Task: estimate the HSE06 on r2SCAN geometries result for the pure-edge Lomer dislocation with b = a/2⟨110⟩ in C (Fd-3m) (Burgers vector 1/2⟨110⟩, line along ⟨110⟩, glide plane (001), core structure: 5/7 ring, dipole array with cores 12 Å apart) (remark: not checked against measurements; the crystal between the cell's cores is strongly sheared).
Answer: dislocation energy per unit length, including core and elastic contributions 3.447 eV/Å

Task: estimate the PBEsol ΔSCF on r2SCAN+rVV10 geometries result for an O atom (bonded to H and C; donating an H bond to O) of intact adsorbed acetylacetone (enol) on pristine InP (110) facet (coverage 0.68 × 10¹⁴ cm⁻²) (remark: not checked against measurements; less sure, as electrons probably drifted into a level that the hole pulls down).
Answer: core-level O 1s binding-energy shift (relative to O bonded to H and C in gaseous Hacac) -0.28 eV